GaN (10-10) surface, bare before adsorption, with 2.0 × 10¹⁴ Cl atoms/cm² adsorbed, reaction 1/2 Cl2(g) → Cl(surface), 0.99 nm² surface cell; HSE06//r2SCAN+rVV10 (remark: not checked against measurements); mean reaction energy (from zero up to this coverage): -1.44 eV
initially bare amorphous Al2O3, after replacing 0.9 O per nm² by 2 Br each, reaction O(surface) + 2 HBr(g) → 2 Br(surface) + H2O(g), 1.11 nm² cell; RPBE//r2SCAN+rVV10 (remark: not checked against measurements; a rebuilt layer, which a real surface needn't reach; one patch of a glass that a learned potential made); mean reaction energy (from zero up to this coverage): -1.61 eV
initially bare 4H-SiC(11-20), after adsorbing 7.5 F per nm², reaction F(g) → F(surface), 1.07 nm² cell; rev-vdW-DF2//r2SCAN+rVV10 (remark: r2SCAN+rVV10 missed its lab check on metals); mean reaction energy (from zero up to this coverage): -5.50 eV
bare Ag(111) following nitrogen adsorption, 10.4 × 10¹⁴ cm⁻² N added, reaction 1/2 N2(g) → N(surface), 0.86 nm² surface cell; r2SCAN+rVV10 (remark: this method missed its lab check; a rebuilt layer, which a real surface needn't reach); mean reaction energy (from zero up to this coverage): 2.48 eV; mean reaction energy (from 7.0 per nm² up to this coverage): 2.57 eV
initially bare tetragonal SrTiO3(001), TiO2-ended, after replacing 0.8 O per nm² by 2 F each, reaction O(surface) + F2(g) → 2 F(surface) + 1/2 O2(g), 1.21 nm² cell; r2SCAN+rVV10 (remark: not checked against measurements); mean reaction energy (from zero up to this coverage): -5.76 eV
7.2 O per nm² adsorbed on fully H-capped Ge(111) (one H on every topmost Ge), reaction 1/2 O2(g) → O(surface), 1.25 nm² surface cell; rev-vdW-DF2//r2SCAN+rVV10 (remark: r2SCAN+rVV10 missed its lab check on metals); mean reaction energy (from zero up to this coverage): -2.54 eV; mean reaction energy (from 2.4 per nm² up to this coverage): -2.54 eV
β-Si3N4(10-10) surface bearing 4.5 NH2 and 4.5 NH per nm², with 0.8 HF per nm² adsorbed, reaction HF(g) → HF(surface, split or whole), 1.32 nm² surface cell; r2SCAN+rVV10 (remark: not checked against measurements); mean reaction energy (from zero up to this coverage): -1.59 eV
rearranged, initially bare monoclinic ZrO2(001) surface at an adsorbed HCl coverage of 0.9 nm⁻², reaction HCl(g) → HCl(surface, split or whole), 1.07 nm² surface cell; r2SCAN+rVV10 (remark: not checked against measurements); mean reaction energy (from zero up to this coverage): -2.86 eV
bare Nb(110) following bromine adsorption, 1.1 × 10¹⁴ cm⁻² Br added, reaction HBr(g) → Br(surface) + 1/2 H2(g), 0.92 nm² surface cell; r2SCAN+rVV10 (remark: this method missed its lab check); mean reaction energy (from zero up to this coverage): -3.03 eV
Si(111), with one OH on each top Si atom, after replacing 7.8 OH per nm² by Cl, reaction OH(surface) + HCl(g) → Cl(surface) + H2O(g), 1.15 nm² cell; r2SCAN+rVV10 (remark: this method missed its lab check on metals); mean reaction energy (from zero up to this coverage): -0.14 eV; mean reaction energy (from 5.2 per nm² up to this coverage): -0.09 eV
initially bare ZrN(100), after replacing 1.2 N per nm² by 3 Cl each, reaction N(surface) + 3/2 Cl2(g) → 3 Cl(surface) + 1/2 N2(g), 0.84 nm² surface cell; RPBE//r2SCAN+rVV10 (remark: not checked against measurements); mean reaction energy (from zero up to this coverage): -5.67 eV
fluorinated TiO2 anatase (101) carrying 5.2 atop and 5.2 bridging F per square nanometre, after each of 1.7 O per square nanometre was replaced by 2 F, reaction O(surface) + 2 HF(g) → 2 F(surface) + H2O(g), 1.16 nm² surface cell; HSE06//r2SCAN+rVV10 (remark: not checked against measurements; a rebuilt layer, which a real surface needn't reach); mean reaction energy (from zero up to this coverage): -0.63 eV; mean reaction energy (from 0.9 per nm² up to this coverage): -1.07 eV
bare Ir(100) following bromine adsorption, 3.4 × 10¹⁴ cm⁻² Br added, reaction HBr(g) → Br(surface) + 1/2 H2(g), 1.18 nm² surface cell; r2SCAN+rVV10 (remark: this method missed its lab check); mean reaction energy (from zero up to this coverage): -1.77 eV
diamond(111), with one H on each top C atom, after adsorbing 1.1 HF per nm², reaction HF(g) → HF(surface, split or whole), 0.88 nm² surface cell; r2SCAN+rVV10 (remark: this method missed its lab check on metals; a rebuilt layer, which a real surface needn't reach; this coverage is unstable against its neighbours, or a lower structure was missed); mean reaction energy (from zero up to this coverage): 2.64 eV
initially bare Au(111), after adsorbing 20.6 F per nm², reaction 1/2 F2(g) → F(surface), 0.87 nm² cell; r2SCAN+rVV10 (remark: this method missed its lab check; a rebuilt layer, which a real surface needn't reach); mean reaction energy (from zero up to this coverage): -1.71 eV; mean reaction energy (from 13.7 per nm² up to this coverage): -1.57 eV
F-covered (15.3 per nm²) rearranged C54-TiSi2(001), starting from the bare surface, reaction HF(g) → F(surface) + 1/2 H2(g), 1.57 nm² surface cell; RPBE//r2SCAN+rVV10 (remark: not checked against measurements; a rebuilt layer, which a real surface needn't reach); mean reaction energy (from zero up to this coverage): -1.08 eV